Computed values

Compound & Case & Functional & Remark & Isotropic ¹⁷O hyperfine coupling a [MHz] & Axial ¹⁷O hyperfine coupling b (A∥ = a + 2b) [MHz] & Quadrupole coupling eQVzz/h of ¹⁷O [MHz] & Net spin on the atom (in its Voronoi cell) [electrons] \\
\hline
α-quartz SiO₂ & Hᵢ–Hᵢ center, charge -1, spin 1/2, about C2 symmetry, nucleus: O with 2 Si at 1.60 to 1.63 Å, 2.78 Å from the atom with the most spin, mean of 2 alike & DD-PBE0 on HSE06 geometries & this charge is never the stable one & -2.19 & -1.24 & -5.57 & 0.008 \\